First-principles data

| Formula | Symmetry | System | Functional | Remark | Result |
|---|---|---|---|---|---|
| monoclinic hafnium oxide | P2_1/c | pair made of a Sn-on-Hf substitution and interstitial N, charge +2, spin 1/2, about C1 symmetry, nucleus: O with 4 Hf at 2.08 to 2.25 Å, 2.41 Å from the atom with the most spin | PBEsol on HSE06 geometries | - | isotropic ¹⁷O hyperfine coupling a -11.5 MHz; axial ¹⁷O hyperfine coupling b (A∥ = a + 2b) -3.79 MHz; quadrupole coupling eQVzz/h of ¹⁷O -1.07 MHz; net spin on the atom (in its Voronoi cell) 0.023 electrons |
| HfZrO4 (HZO) | Pc | Y-on-Zr substitution, polar orthorhombic phase, Hf and Zr in alternate (001) planes, charge +1, spin 1, about C1 symmetry, nucleus: O with 2 Hf at 2.06 to 2.34 Å, 1 Zr at 2.18 Å and 1 O at 2.34 Å, 2.93 Å from the atom with the most spin | PBEsol on HSE06 geometries | a lower, rearranged state exists | isotropic ¹⁷O hyperfine coupling a -13.0 MHz; axial ¹⁷O hyperfine coupling b (A∥ = a + 2b) -23.5 MHz; quadrupole coupling eQVzz/h of ¹⁷O -4.53 MHz; net spin on the atom (in its Voronoi cell) 0.333 electrons |
| alpha-alumina | R-3c | pair made of a N-on-O substitution and interstitial Cu, charge +2, spin 1, about C1 symmetry, nucleus: O with 4 Al at 1.90 to 2.09 Å and 1 Cu at 1.94 Å, 1.94 Å from the atom with the most spin, mean of 2 alike | DD-PBE0 on HSE06 geometries | - | isotropic ¹⁷O hyperfine coupling a -22.0 MHz; axial ¹⁷O hyperfine coupling b (A∥ = a + 2b) -11.2 MHz; net spin on the atom (in its Voronoi cell) 0.118 electrons |